Calculated properties

r2SCAN run on distorted inverse spinel lithium copper vanadate finished: spacing between the uppermost valence band and the next one of like spin = 0.28 eV
r2SCAN run on PrMgSn (I4/mmm) finished: average net Bader charge per Pr atom = 1.30 e, average net Bader charge per Mg atom = 1.05 e, average net Bader charge per Sn atom = -2.35 e
r2SCAN run on Cu3SbS4 (No. 215) finished: N(E_F) with SOC = 0.21 per eV per atom
r2SCAN+rVV10 shifted to the HSE06 gap run on K3TbCl6 (No. 14) finished: refractive index extrapolated to infinite wavelength = 1.62, optical dielectric constant = 2.62, refractive index at a wavelength of 589 nm = 1.64, optical anisotropy Δn in the long-wavelength limit = 0.006, optical birefringence at 589 nm = 0.006, Abbe number V_d = 45